First-principles data

Within HSE06 hybrid DFT, interstitial O in amorphous InGaZnO4 (mean over 3 sites with 1 Ga + 2 Zn around the defect's anion, Fermi level at the conduction band minimum, against ½O2) (remark: a learned potential made the glass; not checked against measurements, and a related check on crystals missed) is found to have an energy required to form the defect in charge state -2 of -1.30 eV.
Within optB88-vdW//rev-vdW-DF2, CCHCHCHC/C54-TiSi2(131) (Si/Ti-terminated, axis convention a < b < c) (remark: the same calculation in rev-vdW-DF2 missed its lab check) is found to have a formation energy ΔEf with respect to gaseous CH4 and H2 of 4.90 eV.
RhCl on the (211) surface of rhodium was studied in rev-vdW-DF2 (remark: this method missed its lab check), where its ΔEf (vs. Rh(s), HCl(g), H2(g)) equals -1.17 eV.
Within r²SCAN+rVV10//rev-vdW-DF2, adsorbed Ti(NH2)Cl3 on N/Ti-terminated TiN(100) (remark: the same calculation in rev-vdW-DF2 missed its lab check) is found to have a reaction energy to form it from solid titanium and gaseous HCl, NH3 and H2 of -8.75 eV.
O_i in a-Ga-Zn-O (Ga:Zn = 1:5) (at a site where it rests at charge 0 as a peroxide ion, with O bonded to Zn at 2.01 Å, Zn at 2.05 Å, Zn at 2.08 Å, and O bonded to Zn at 2.00 Å, Zn at 2.14 Å, Fermi level at the conduction band minimum, against ½O2) was studied in r2SCAN meta-GGA (remark: a learned potential made the glass; not checked against measurements, and a related check on crystals missed; a single hole may be bound too weakly; one site in one model; a lower form of another sort isn't counted), where its energy required to form the defect in charge state -1 equals -0.04 eV.
Within r²SCAN+rVV10//rev-vdW-DF2, adsorbed CNH2 on the Ni-terminated (100) surface of δ-Ni2Si (axis convention b < a < c) (remark: the same calculation in rev-vdW-DF2 missed its lab check) is found to have a formation energy E_f with respect to gaseous CH4, NH3 and H2 of 1.75 eV.
CCCHCHCC on the (111) surface of molybdenum was studied in RPBE//rev-vdW-DF2 (remark: the same calculation in rev-vdW-DF2 missed its lab check), where its formation energy ΔEf with respect to gaseous CH4 and H2 equals 6.86 eV.
cyclo[C(CH2CH3)(O)CHCHCHCH] adsorbed on Ru(10-15) was studied in rev-vdW-DF2 (remark: this method missed its lab check), where its formation energy E_f with respect to gaseous CH4, H2O and H2 equals 4.94 eV.
Within r²SCAN+rVV10//rev-vdW-DF2, SiI2N(C(CH3)(NCH3))(CH3) adsorbed on Si-terminated CoSi2(111) (remark: the same calculation in rev-vdW-DF2 missed its lab check) is found to have a formation energy relative to CH4(g), NH3(g), SiH4(g), HI(g) and H2(g) of 0.54 eV.
Ir(CH2CHCH2)(CO)2 on the (111) surface of iridium was studied in optB88-vdW//rev-vdW-DF2 (remark: the same calculation in rev-vdW-DF2 missed its lab check), where its reaction energy to form it from solid iridium and gaseous CH4, H2O and H2 equals 4.29 eV.
Within DD-PBE0, fluorine substituting for oxygen in amorphous indium zinc oxide with In:Zn = 1:3 (at an O site originally bonded to Zn at 1.96 Å, Zn at 1.96 Å, Zn at 2.00 Å, Zn at 2.05 Å, Fermi level at the conduction band minimum, against ½F2 and ½O2) (remark: a learned potential made the glass; not checked against measurements; one site in one model) is found to have an energy required to form the defect in charge state +1 of -0.65 eV.
Within r2SCAN meta-GGA, an O vacancy occupied by two H in amorphous Ga-Zn oxide with Ga:Zn = 2:1 (mean over sites, Fermi level at the conduction band minimum, against ½O2 and ½H2) (remark: a learned potential made the glass; not checked against measurements) is found to have an energy required to form the defect in charge state +2 of 3.85 eV and an energy required to form the defect in charge state 0 of 4.20 eV.
interstitial O in amorphous In-Ga-Zn oxide (In:Ga:Zn = 3:1:2) (at a site where it rests at charge 0 as a peroxide ion, with O bonded to Zn at 2.02 Å, and O bonded to Zn at 1.93 Å, Ga at 1.98 Å, In at 2.39 Å, Fermi level at the conduction band minimum, against ½O2) was studied in HISS (remark: a learned potential made the glass; not checked against measurements, and a related check on crystals missed; a single hole may be bound too weakly; one site in one model), where its energy required to form the defect in charge state -1 equals 0.34 eV.
amorphous indium gallium zinc oxide (In:Ga:Zn = 1:1:2 in atomic ratio) with interstitial fluorine (at a site where it rests at charge -1 as a fluoride ion, with F bonded to Zn at 2.10 Å, In at 2.20 Å, In at 2.44 Å, Fermi level at the conduction band minimum, against ½F2) was studied in HISS (remark: a learned potential made the glass; not checked against measurements; one site in one model), where its energy required to form the defect in charge state -1 equals -4.01 eV.
Within optB88-vdW//rev-vdW-DF2, Ru(CH3C(O)CC(CH3)O)(acac)(CO)2 adsorbed on Ru/Si-terminated CsCl-type RuSi(110) (acac: acetylacetonate) (remark: the same calculation in rev-vdW-DF2 missed its lab check) is found to have a reaction energy to form it from solid ruthenium and gaseous CH4, H2O and H2 of 12.19 eV.
Within r²SCAN+rVV10//rev-vdW-DF2, Ti(C2H5)(CH3)Cl2 adsorbed on Al-terminated Al3Ti(110) (remark: the same calculation in rev-vdW-DF2 missed its lab check) is found to have a reaction energy to form it from solid titanium and gaseous CH4, HCl and H2 of -2.60 eV.
Within optB88-vdW//rev-vdW-DF2, Mo/N-terminated β-Mo2N(001) with adsorbed CH3NH (remark: the same calculation in rev-vdW-DF2 missed its lab check) is found to have a formation energy E_f with respect to gaseous CH4, NH3 and H2 of -0.23 eV.
Within HSE06 hybrid DFT, V_O near the a-Al2O3/a-InGaZnO4 interface (4.3 Å into the amorphous Al2O3 from interface 1, at a site bonded to 4 Al, Fermi level at the VBM of amorphous InGaZnO4, against O2 molecules) (remark: one site in one model; not checked against measurements) is found to have a formation energy of the +1 charge state of 2.77 eV and a formation energy of the 0 charge state of 6.77 eV.
fluorine substituting for oxygen in amorphous indium zinc oxide with In:Zn = 1:5 (at an O site originally bonded to Zn at 1.94 Å, In at 2.09 Å, In at 2.25 Å, Fermi level at the conduction band minimum, against ½F2 and ½O2) was studied in HISS (remark: a learned potential made the glass; not checked against measurements; one site in one model; may include the glass's own relaxation; includes a lasting rearrangement of the glass), where its energy required to form the defect in charge state -1 equals 0.77 eV.
Within r²SCAN+rVV10//rev-vdW-DF2, adsorbed Hf(HCl)(NH) on Hf/N-terminated HfN(100) (remark: the same calculation in rev-vdW-DF2 missed its lab check; the program warned about an electronic state; some starts fell apart, so it may be short-lived) is found to have a reaction energy to form it from solid hafnium and gaseous HCl, NH3 and H2 of -0.19 eV.
Al(CH3CH(CH2)CH3)(acac) adsorbed on Al/Sc-terminated Al3Sc(111) (acac: acetylacetonate) was studied in RPBE//rev-vdW-DF2 (remark: the same calculation in rev-vdW-DF2 missed its lab check), where its reaction energy to form it from solid aluminum and gaseous CH4, H2O and H2 equals 8.20 eV.
the fluorine-on-oxygen substitutional defect in amorphous indium-gallium-zinc oxide (In:Ga:Zn molar ratio of 3:1:1) (at an O site originally bonded to Zn at 1.92 Å, In at 2.06 Å, In at 2.08 Å, Fermi level at the conduction band minimum, against ½F2 and ½O2) was studied in HSE06 hybrid DFT (remark: a learned potential made the glass; not checked against measurements; one site in one model), where its energy required to form the defect in charge state +1 equals -1.30 eV.
surface-bound CF2CCHC(CF2)O on aluminum-terminated θ-CuAl2(001) was studied in r²SCAN+rVV10//rev-vdW-DF2 (remark: the same calculation in rev-vdW-DF2 missed its lab check; some starts fell apart, so it may be short-lived), where its energy of formation from H2O(g), CH4(g), HF(g) and H2(g) equals 8.37 eV.
the nitrogen-on-oxygen substitutional defect in amorphous indium-gallium-zinc oxide (In:Ga:Zn molar ratio of 4:1:1) (at an O site originally bonded to Ga at 1.98 Å, Zn at 2.05 Å, In at 2.11 Å, In at 2.21 Å, Fermi level at the conduction band minimum, against ½N2 and ½O2) was studied in HSE06 (relaxed in HSE06) (remark: a learned potential made the glass; not checked against measurements, and a related check on crystals missed; one site in one model; may include the glass's own relaxation), where its energy required to form the defect in charge state 0 equals 4.99 eV and its energy required to form the defect in charge state -1 equals 3.96 eV.
Within RPBE//rev-vdW-DF2, Ru(tmm) adsorbed on Al-terminated RuAl(100) precovered with 1.9 tmm per nm² (1.07 nm² cell, tmm: trimethylenemethane) (remark: the same calculation in rev-vdW-DF2 missed its lab check on clean surfaces) is found to have a ΔEf (vs. Ru(s), CH4(g), H2(g)) of 5.00 eV and a change in adsorption energy relative to the clean surface (positive = weaker binding) of 0.20 eV.
interstitial O in amorphous In-Ga oxide (In:Ga = 1:2) (at a site where it rests at charge 0 as a peroxide ion, with O bonded to Ga at 1.97 Å, Ga at 1.99 Å, and O bonded to Ga at 2.13 Å, In at 2.23 Å, Fermi level at the conduction band minimum, against ½O2) was studied in r2SCAN meta-GGA (remark: a learned potential made the glass; not checked against measurements, and a related check on crystals missed; a single hole may be bound too weakly; one site in one model), where its energy required to form the defect in charge state -1 equals 0.43 eV.
Ti(CH3CH(CH2)CH3)CpCl2 adsorbed on Al-terminated γ-TiAl(110) was studied in optB88-vdW//rev-vdW-DF2 (remark: the same calculation in rev-vdW-DF2 missed its lab check), where its reaction energy to form it from solid titanium and gaseous CH4, HCl and H2 equals 3.39 eV.
an O vacancy near the interface of amorphous Al2O3 on amorphous SiO2 (0.6 Å into the amorphous Al2O3 from interface 1, at a site bonded to 1 Al + 1 Si, Fermi level at the VBM of amorphous Al2O3, against O2 molecules) was studied in HISS (remark: one site in one model; not checked against measurements), where its formation energy of the +1 charge state equals 2.96 eV and its formation energy of the 0 charge state equals 5.70 eV.
CH3NH(ads) on NiSi2(111) with Si termination was studied in optB88-vdW//rev-vdW-DF2 (remark: the same calculation in rev-vdW-DF2 missed its lab check), where its formation energy E_f with respect to gaseous CH4, NH3 and H2 equals -0.02 eV.
Within optB88-vdW//rev-vdW-DF2, adsorbed AlCl2 on Al/Ir-terminated IrAl(110) (remark: the same calculation in rev-vdW-DF2 missed its lab check) is found to have a ΔEf (vs. Al(s), HCl(g), H2(g)) of -4.29 eV.
Within r2SCAN meta-GGA, interstitial O near the interface of amorphous HfO2 on amorphous In3GaZn2O8 (0.4 Å into the amorphous In3GaZn2O8 from interface 1, bonded to 1 Hf + 1 O + 2 Zn at charge 0, bonded to 2 In + 2 Zn at charge -2, Fermi level at the VBM of amorphous In3GaZn2O8, against O2 molecules) (remark: one site in one model; not converged with the cell's size; not checked against measurements) is found to have a formation energy of the -1 charge state of 1.62 eV and a formation energy of the -2 charge state of 1.91 eV.
SiICH3 adsorbed on Si-terminated TiSi(210) (axes b < c < a) was studied in optB88-vdW//rev-vdW-DF2 (remark: the same calculation in rev-vdW-DF2 missed its lab check; some starts fell apart, so it may be short-lived), where its energy of formation from CH4(g), SiH4(g), HI(g) and H2(g) equals -1.55 eV.